We ran rev-vdW-DF2//r2SCAN+rVV10 on the reaction [CH3S]* + HfCl4 → Cl* + [CH3S]HfCl3 at a full inhibitor layer of methanethiol (bound by MeSH + OH* → CH3S* + H2O; 3.3 per nm²) on OH-terminated amorphous HfO<sub>2</sub> (6.7 OH nm⁻²) (1.19 nm² surface unit cell) (remark: not checked against measurements; one patch of a glass that a learned potential made) and found that its reaction energy (from the separated reactants to the separated products) is 0.08 eV.
We ran rev-vdW-DF2//r2SCAN+rVV10 on (cyclopentadienyl)tris(dimethylamido)hafnium adsorbed on a full inhibitor layer of (dimethylamino)dimethyl(octyl)silane (bound by SiMe2(nOct)(NMe2) + H* → SiC10H23* + C2H7N; 2.8 per nm²), less one molecule per cell, on amorphous SiO2 with 4.1 OH per nm² (1.45 nm² cell) (remark: not checked against measurements; a better pose may have been missed; one patch of a glass that a learned potential made; the reference layer relaxed to a lower form; the slab has a lower form) and found that its molecular adsorption energy (negative if bound) is -0.77 eV.
When the reaction MoCl5 → MoCl4* + Cl* at a full inhibitor layer of (dimethylamino)trimethylsilane (bound by SiMe3(NMe2) → SiC3H9* + C2H6N*; 1.1 per nm²), less one molecule per cell, on Ru(0001)-(2×2)-O (0.25 ML, hcp sites) (1.76 nm² surface unit cell) is calculated with rev-vdW-DF2//r2SCAN+rVV10 (remark: not checked against measurements; an unconfirmed saddle; other bonds change too), the transition-state energy (relative to the separated reactants) is -3.58 eV, the activation barrier (from the adsorbed state) is 0.34 eV and the shift of the transition-state energy by the inhibitor (inhibited less uninhibited surface, each at its best site) is -0.10 eV.
We ran rev-vdW-DF2//r2SCAN+rVV10 on the reaction Ru(tmm)(CO)3 → C7H5O3Ru* + H* (by C-H scission; Ru(tmm)(CO)3 = tricarbonyl(trimethylenemethane)ruthenium) on bare NiAl(110) (0.92 nm² cell) (remark: r2SCAN+rVV10 missed its lab check on barriers; a higher saddle may lie on the way) and found that its transition-state energy (relative to the separated reactants) is -0.40 eV.
We ran transition-state theory on r2SCAN+rVV10 on the reaction 2 PC6H6O3* → PC6H6O2* + PC6H5O3* + HO* at a full inhibitor layer of phenylphosphonic acid (bound by PhPO3H2 → PC6H6O3* + ½ H2; 4.5 per nm²) on bare TiN(100) slab (1.78 nm² surface unit cell) (remark: this method missed its lab check on layers' densities and losses; a higher saddle may lie on the way; faster ways of decomposing weren't searched; other bonds change too; the product can fall back, so it assumes a further step that takes 1 s; the products may lie far above their lowest places; with estimated vibrations) and found that its log10 of the net rate per site in s⁻¹, ignoring competing reactions (150 °C) is -16.7, its log10 of the net rate per site in s⁻¹, ignoring competing reactions (250 °C) is -13.4, its log10 of the net rate per site in s⁻¹, ignoring competing reactions (350 °C) is -11.1 and its log10 of the net rate per site in s⁻¹, ignoring competing reactions (450 °C) is -9.4.
When tricarbonyl(2,3-dimethylbutadiene)ruthenium adsorbed on OH-terminated amorphous InGaZnO<sub>4</sub> (6.9 OH nm⁻²) (1.16 nm² surface unit cell) is calculated with r2SCAN+rVV10 (remark: not checked against measurements; one patch of a glass that a learned potential made; the slab has a lower form), the molecular adsorption energy (negative if bound) is -0.93 eV.
We ran transition-state theory on r2SCAN+rVV10 on the reaction C2H3O2* → C2H3O* + O* at a full inhibitor layer of acetic acid (bound by AcOH → C2H3O2* + ½ H2; 6.8 per nm²) on bare cobalt(0001) (1.47 nm² surface unit cell) (remark: this method missed its lab check on layers' densities and losses; other bonds change too; the products may lie far above their lowest places; with estimated vibrations) and found that its log10 of the reverse rate constant in s⁻¹ (250 °C) is 11.4.
We ran transition-state theory on rev-vdW-DF2//r2SCAN+rVV10 on MoCl5 adsorbed on a full inhibitor layer of butanethiol (bound by BuSH → C4H9S* + ½ H2; 5.4 per nm²), less one molecule per cell, on bare platinum(111) (1.67 nm² surface unit cell) (remark: not checked against measurements; the inhibitors move aside, over an unknown barrier; with estimated vibrations) and found that its Arrhenius activation energy of molecular desorption (400 °C) is 1.17 eV, its log10 of the rate constant of molecular desorption in s⁻¹ (250 °C) is 6.8, its log10 of the rate constant of molecular desorption in s⁻¹ (400 °C) is 9.4 and its log10 of the rate constant of molecular desorption in s⁻¹ (550 °C) is 11.0.